Task: estimate the r2SCAN result for MgLuNO [#123].
Answer: isotropic shear modulus μ (Hill approximation) 134.2 GPa, Hill-averaged Young's modulus 319.1 GPa, C11 336.8 GPa, C12 60.52 GPa, C13 92.69 GPa and C33 378.1 GPa

Task: estimate the HSEsol result for Ag substituting for Zn in Rh2ZnSn4 [R-3m] (1 in 4).
Answer: density of electronic states g(E) within roughly 0.4 eV on either side of the Fermi level 0.313 states/eV per atom

Q: What does TASK give for the (10-10) surface of Po [R-3m] (9.6 Å film)?
A: The vacuum work function is 4.44 eV.

Q: What does SCAN+rVV10 give for the point defect Au_Rh (q = 0) in Y3Rh2AuIn3 [#157] (27-atom cell, from the pure elements) (remark: doubtful: it includes the strain energy of another functional's geometry)?
A: The formation enthalpy is -0.68 eV.

Task: estimate the PET-OMAD-S (machine-learned potential) result for Hf2CuGa2 [#127].
Answer: formation enthalpy -0.45 eV atom⁻¹

Task: estimate the r2SCAN result for the point defect Ga_Cd (site 2 of 4) in Cd4GeSe6 [#9] (1 in 16).
Answer: substitution energy E_sub 1.14 eV

Q: What does optB88-vdW give for the point defect Co_Ir in Ti6IrPd [#200] (1 in 4) (remark: doubtful: it includes the strain energy of another functional's geometry)?
A: The substitution energy E_sub is 1.80 eV.

Q: What does HSE06 give for Sb substituting for Te in a sheet of Ti2TeSe6 (1 in 5) (remark: doubtful)?
A: The computed largest eigenvalue gap in the neighborhood of the Fermi level is 0.558 eV and the computed HOMO-LUMO gap is 0.000 eV.

Task: estimate the PBEsol result for a vanadium atom occupying a Ni lattice site in B20 nickel monosilicide [#198] (1 in 16).
Answer: substitution energy E_sub -0.66 eV

Task: estimate the HSE06 result for Mg6Sn5Bi [#12].
Answer: density of electronic states g(E) within roughly 0.4 eV on either side of the Fermi level 0.357 states/eV per atom

Task: estimate the vdW-DF3-opt2 result for In3Ga2As4Sb(010) [#8] (8.5 Å film).
Answer: ionization energy 5.03 eV

Q: What does HSE12 give for the point defect Cr_Ca in titanite-type CaGe2O5 [#15] (1 in 4)?
A: The computed largest eigenvalue gap in the neighborhood of the Fermi level is 3.282 eV, the computed HOMO-LUMO gap is 3.282 eV, the total magnetization of the cell is 4 μB and the highest spin magnetic moment among all atomic sites is 3.362 μB.

Task: estimate the r2SCAN result for the point defect V_Zn (q = 0) in Y3Rh2AuZn3 [#157] (27-atom cell).
Answer: avg. 1NN radial relaxation around the defect (+ outward, − inward) 0.007 Å and maximum atomic displacement in the host lattice 0.148 Å

Q: What does GW (G0W0 from PBEsol) give for HfPt2S6 [#148]?
A: The computed direct band gap is 2.136 eV.

Task: estimate the r2SCAN result for Fe16Pt15Sb [#139].
Answer: a-axis lattice constant 7.689 Å and unit cell dimension c 15.21 Å

Q: What does HSE06 give for barium triselenide(001) [#63] (8.8 Å film)?
A: The ionization energy is 4.85 eV.

Q: What does HISS give for LaCo2(11-20) [#191] (7.8 Å film) (remark: doubtful: the cells may be in different spin or electronic states, so their differences needn't come from the stated change)?
A: The density of electronic states g(E) within roughly 0.2 eV on either side of the Fermi level is 0.443 states/eV per atom, the degree of spin polarisation around E_F is 12.85 % and the highest spin magnetic moment among all atomic sites is 1.943 μB.

Task: estimate the SG4 result for TiSiGe [#6].
Answer: volume 14.7 A^3/atom

Task: estimate the rMS-RPBEl result for K4Ta3NbO12 [R-3m].
Answer: computed largest eigenvalue gap in the neighborhood of the Fermi level 2.135 eV and computed HOMO-LUMO gap 2.135 eV

Task: estimate the HSE06 result for FeRhPd(110) [#129] (7.6 Å film).
Answer: density of electronic states g(E) within roughly 0.2 eV on either side of the Fermi level 0.415 states/eV per atom, degree of spin polarisation around E_F -43.72 % and highest spin magnetic moment among all atomic sites 3.674 μB

Q: What does r2SCAN+rVV10 give for the point defect Cd_Tl in Tl2ZrBr6 [#12] (1 in 8) (remark: doubtful: it includes the strain energy of another functional's geometry)?
A: The substitution energy E_sub is 1.72 eV.

Q: What does LDA give for InAl3As3Sb(010) [#8] (10.4 Å film) (remark: doubtful: it includes the strain energy of another functional's geometry)?
A: The specific surface energy is 0.76 J/m^2.

Task: estimate the LAK result for a neutral Ni vacancy (site 8 of 8) in Ni31Si12 [P321] (43-atom cell, Si-rich) (remark: doubtful: it includes the strain energy of another functional's geometry).
Answer: formation enthalpy 0.29 eV

Q: What does LDA give for the point defect Ag_Au in ZrPd9Au2 [#123] (1 in 4)?
A: The density of electronic states g(E) within roughly 0.4 eV on either side of the Fermi level is 0.862 states/eV per atom.